LDA predicts that a scheelite-type O4SiZr(001) slab (5.3 Å thick film) has an ionization energy of 7.68 eV.
HSEsol predicts that a 2D form of ordered Sn0.5Ge0.5Se (space group No. 26) (layer number N = 1) (remark: doubtful) has an ionization energy of 5.22 eV.
r2SCAN+D3(BJ) predicts that the (0001) facet of Li3Bi intermetallic (space group No. 194) (17.0 Å thick film) has an ionization energy of 3.13 eV. Experiment gives Li3Bi (Fm-3m) an ionisation energy of 3.6 eV (photoemissive threshold).
PBEsol predicts that a c-Na3PS4(001) slab (17.3 Å thick film) has an ionization energy of 5.72 eV.
PBE0@PBE gives a Cl atom occupying a S lattice site (site 3 of 4) in a sheet of Mo3S4Se2 (on 1 of 12 sublattice sites) (remark: doubtful) an ionization energy of 4.80 eV.
LDA predicts that a 2D form of ClCrO has an ionization energy of 5.49 eV.
PBEsol+D3(BJ) gives the (110) surface of MgZnO2 (space group P4/mmm) (17.0 Å film) an ionization energy of 4.39 eV.
RPBE predicts that a 2D form of As2Se3 has an ionization energy of 4.87 eV.